DFT results

formula, system, functional, remark, result
"bare tetragonal SrTiO3(001), TiO2-ended", "ordered monolayer of the amine C12H27N (R-NH2 → RNH2*, R = dodecyl), areal density 4.95 nm⁻², 3-molecule supercell", rev-vdW-DF2, -, number of gauche defects in the tails 0 per cell; average number of bonds formed with the substrate 1 per molecule; average length of the bonds between the molecule's nitrogen and surface titanium 2.28 angstrom
pristine Re(0001), "ordered monolayer of the phosphonic acid C8H19O3P (R-PO(OH)2 → RPO3H* + ½ H2, R = octyl), areal density 5.08 nm⁻², 1-molecule supercell", rev-vdW-DF2, -, number of gauche defects in the tails 0 per cell; average number of bonds formed with the substrate 3 per molecule; average length of the bonds between the molecule's oxygen and surface rhenium 2.28 angstrom
"fully OH-capped 4H-SiC(0001) surface, one OH per topmost Si", "ordered monolayer of the aminosilane C15H33NSi (O-H* + R-SiMe2(NMe2) → O-SiMe2R* + HNMe2, R = undec-10-enyl), areal density 3.05 nm⁻², 1-molecule supercell", rev-vdW-DF2, on the hexagonally stacked one of this polytype's two terraces; the reference surface relaxed to a lower form, number of gauche defects in the tails 1 per cell; average number of bonds formed with the substrate 1 per molecule; bond length between the molecule's anchoring Si atom and the substrate O 1.69 angstrom
unmodified ZrN (100) surface, "ordered monolayer of the carboxylic acid C9H18O2 (R-COOH → RCOO* + ½ H2, R = octyl), areal density 3.82 nm⁻², 2-molecule supercell", rev-vdW-DF2, -, number of gauche defects in the tails 0 per cell; average number of bonds formed with the substrate 2 per molecule; average length of the bonds between the molecule's oxygen and surface zirconium 2.21 angstrom
pristine Au(111), "ordered monolayer of the carboxylic acid C12H22O2 (R-COOH → RCOO* + ½ H2, R = undec-10-enyl), areal density 4.58 nm⁻², 1-molecule supercell", rev-vdW-DF2, without the herringbone reconstruction, number of gauche defects in the tails 0 per cell; average number of bonds formed with the substrate 2 per molecule; average length of the bonds between the molecule's oxygen and surface gold 2.24 angstrom
unmodified TiN (100) surface, "ordered monolayer of the alcohol C8H18O (R-OH → RO* + ½ H2, R = octyl), areal density 3.2 nm⁻², 2-molecule supercell", rev-vdW-DF2, -, number of gauche defects in the tails 0 per cell; average number of bonds formed with the substrate 1 per molecule; average length of the bonds between the molecule's oxygen and surface titanium 1.87 angstrom
pristine Ag(111), "ordered monolayer of the sulfonic acid C18H38O3S (R-SO3H → RSO3* + ½ H2, R = octadecyl), areal density 3.97 nm⁻², 2-molecule supercell", rev-vdW-DF2, -, number of gauche defects in the tails 0 per cell; average number of bonds formed with the substrate 3 per molecule; average length of the bonds between the molecule's oxygen and surface silver 2.34 angstrom
unmodified ZrO₂(1̄11) in the monoclinic phase, "ordered monolayer of the phosphonic acid C11H26NO3P (R-PO(OH)2 → RPO3H* + H*, R = 11-aminoundecyl, H* on a surface anion), areal density 4.51 nm⁻², 2-molecule supercell", rev-vdW-DF2, "a proton has passed between the heads, so the equation gives their average form", number of gauche defects in the tails 0 per cell; average number of bonds formed with the substrate 1.5 per molecule; average length of the bonds between the molecule's oxygen and surface zirconium 2.18 angstrom
unmodified RuAl (110) surface, "ordered monolayer of the carboxylic acid C13H23F3O2 (R-COOH → RCOO* + ½ H2, R = 12,12,12-trifluorododecyl), areal density 3.99 nm⁻², 1-molecule supercell", rev-vdW-DF2, r2SCAN+rVV10's magnetism here may be an artefact, number of gauche defects in the tails 0 per cell; average number of bonds formed with the substrate 2 per molecule; average length of the bonds between the molecule's oxygen and surface ruthenium 2.12 angstrom
pristine W(110), "ordered monolayer of the carboxylic acid C12H25NO2 (R-COOH → RCOO* + ½ H2, R = 11-aminoundecyl), areal density 3.54 nm⁻², 1-molecule supercell", rev-vdW-DF2, "a carboxylate has bent over, and binds through its carbon too", number of gauche defects in the tails 0 per cell; average number of bonds formed with the substrate 6 per molecule; average length of the bonds between the molecule's oxygen and surface tungsten 2.19 angstrom; average length of the bonds between the molecule's carbon and surface tungsten 2.46 angstrom
bare rutile TiO2(110), "ordered monolayer of the thiol C11H25NS (R-SH → RS* + H*, R = 11-aminoundecyl, H* on a surface anion), 2.61 molecules per nm², 1 per cell", rev-vdW-DF2, sensitive to the slab's thickness, number of gauche defects in the tails 0 per cell; average number of bonds formed with the substrate 1 per molecule; bond length between the molecule's anchoring S atom and the substrate Ti 2.41 angstrom
unpassivated (001) face of β-Mo₂N, "ordered monolayer of the amine C4H11N (R-NH2 → RNH2*, R = butyl), areal density 5.54 nm⁻², 1-molecule supercell", rev-vdW-DF2, r2SCAN+rVV10's magnetism here may be an artefact, number of gauche defects in the tails 0 per cell; average number of bonds formed with the substrate 1 per molecule; bond length between the molecule's anchoring N atom and the substrate Mo 2.30 angstrom
pristine Pt(111), "ordered monolayer of the sulfonic acid C12H26O3S (R-SO3H → RSO3* + ½ H2, R = dodecyl), areal density 5 nm⁻², 1-molecule supercell", rev-vdW-DF2, includes a rearrangement of the surface, number of gauche defects in the tails 0 per cell; average number of bonds formed with the substrate 2 per molecule; average length of the bonds between the molecule's oxygen and surface platinum 2.19 angstrom
bare α-Al₂O₃(0001) slab, "ordered monolayer of the carboxylic acid C7H5F9O2 (R-COOH → RCOO* + H*, R = 1H,1H,2H,2H-perfluorohexyl, H* on a surface anion), areal density 2.56 nm⁻², 1-molecule supercell", rev-vdW-DF2, includes a rearrangement of the surface, number of gauche defects in the tails 0 per cell; average number of bonds formed with the substrate 2 per molecule; average length of the bonds between the molecule's oxygen and surface aluminum 1.86 angstrom